First-principles data

compound & case & functional & remark & energy of the reversed state relative to the start, with the dopants left in place [meV per formula unit] & spontaneous polarization (half the charge switched along c) [μC/cm²] \\
\hline
Pca2₁ HfO₂ with 6.25% Lu on cation sites, compensated by vacancies on 1.56% of O sites & Hf₃₀Lu₂O₆₃ SQS (one configuration), (111) film strained biaxially by +2%, collective polarization reversal with role reversal of polar and spacer layers & r2SCAN & not checked against measurements & 5.3 & 41.3 \\
polar orthorhombic (Pca21) ZrO2 with N on 3.12% of the anion sites and compensating vacancies on 1.56% of the O sites & (001) film at +2% biaxial strain, Zr32O61N2 cell, uniform polarization reversal through the tetragonal structure & r2SCAN & not checked against measurements; the tetragonal structure is distorted & 8.5 & 39.2 \\
polar orthorhombic (Pca21) Hf0.5Zr0.5O2 with Ge on 6.25% of the cation sites and Ce on 6.25% of the cation sites & stress-free, one quasi-random Hf14Zr14Ge2Ce2O64 cell, uniform polarization reversal through the tetragonal structure & r²SCAN+rVV10 & not checked against measurements & -8.1 & 41.3 \\
Pca2₁ HfO₂ with 6.25% Er on cation sites, compensated by vacancies on 1.56% of O sites & Hf₃₀Er₂O₆₃ SQS (one configuration), (001) film strained biaxially by +2%, collective polarization reversal with role reversal of polar and spacer layers & r²SCAN+rVV10 & not checked against measurements & 8.7 & 42.2 \\
Sr- and Nb-codoped o-HfO₂ (Pca2₁), Sr at 3.12% and Nb at 6.25% of the cation sublattice & fully relaxed at zero stress, one Hf₂₉Nb₂SrO₆₄ special quasirandom structure, uniform switching path that exchanges the polar and spacer layers & r2SCAN & not checked against measurements & -1.3 & 51.9 \\
polar orthorhombic (Pca21) HfO2 with Gd on 6.25% of the cation sites and F on 3.12% of the anion sites & stress-free, one quasi-random Hf30Gd2O62F2 cell, uniform polarization reversal with oxygen crossing the cation planes, through Pbcm & PBEsol & not checked against measurements & 6.4 & 66.7 \\
polar orthorhombic (Pca21) ZrO2 with Ba on 6.25% of the cation sites and W on 6.25% of the cation sites & stress-free, one quasi-random Zr28Ba2W2O64 cell, uniform polarization reversal through the tetragonal structure & r²SCAN+rVV10 & not checked against measurements; the tetragonal structure is distorted & -17.4 & 39.6 \\